First-principles data

According to DFT (r2SCAN), an In atom (bonded to 6 O; 2.95 Å from the defect) at interstitial H (charge -1; as a hydroxyl; nearest metals Zn at 2.4 Å, Zn at 2.5 Å, Zn at 2.5 Å, Zn at 2.6 Å and In at 3.0 Å) in amorphous indium zinc oxide with an atomic In:Zn ratio of 2:1 (remark: not checked against measurements; a learned potential made the glass; it may ionize in a larger cell; metals trap two of the electrons, and in HSE06 such forms are almost never as stable as charge +1; without the cell's charged background, about 0.2 eV higher per unit of positive charge; with the core hole its sign may differ) has a ΔEB(In 1s, initial state) with respect to the pristine-film In average of -0.19 eV and an initial-state contribution to the In 1s binding energy shift, referenced to the same atom with no defect present of -0.03 eV.